Calculated properties

α-cristobalite SiO2(101) with 4.9 NH2 per nm², N atom (in C6H18N3Zr; bonded to 2 C and Zr; one of 3 alike) of the adsorbed product of the step N-H* + Zr(NMe2)4 → N-Zr(NMe2)3* + HNMe2, coverage 0.61 per nm² by r2SCAN+rVV10 (remark: one of several forms of this termination; the surface is metastable, as it has a lower form; the product may have lower forms) → shortest N–C bond length 1.44 Å, max. N-C bond distance 1.45 Å, d(N–Zr) 2.09 Å, height relative to the topmost heavy atom of the surface before adsorption 2.1 Å